Calculated properties

1. gas-phase protonolysis TS for Ti(CH3)Cl3 + HI → TiCl3I + CH4, singlet PES: ωB97X-D3(BJ) breaking Ti–C bond length 2.14 Å, MBO(Ti–C) for the breaking bond 0.95, breaking H–I bond length 1.72 Å, MBO(H–I) for the breaking bond 0.66, length of the forming Ti–I bond 3.03 Å, Mayer bond order between the bond-forming Ti and I atoms 0.46
2. the gas-phase ligand exchange Ti(CH3)3F + Al(CH3)3 → Ti(CH3)4 + Al(CH3)2F: ωB97X-D3(BJ) length of the new titanium–carbon bond in the first reaction product 2.06 Å, BO_Mayer(Ti–C) of the new bond in product 1 1.09, q_Ti (Hirshfeld, product 1) 0.56 e, newly formed Al–F bond distance in product 2 1.67 Å, BO_Mayer(Al–F) of the new bond in product 2 1.06, partial atomic charge of aluminum in the second product (Hirshfeld method) 0.65 e